1. SiMe2(NMe2)2 adsorbed on fluorinated rutile TiO2(110), with 5.2 terminal F and 5.2 bridging F per nm², coverage 0.87 per nm², intact: HSE06-D3//r2SCAN+rVV10 (remark: not checked against measurements; its spin isn't that in which it was relaxed; the program warned about an electronic state; the gap nearly closes, so it's sensitive to the cell and method; depends on the slab's thickness; the surface is metastable, as it has a lower form) E_slab+ads − E_slab − E_ads,free -0.88 eV
2. an extra Zn atom in amorphous Y2O3, charge +1, mean over cells' lowest sites: r2SCAN meta-GGA (remark: a learned potential made the glass) Bader partial charge of zinc 0.66 e, total magnetisation 1 Bohr magnetons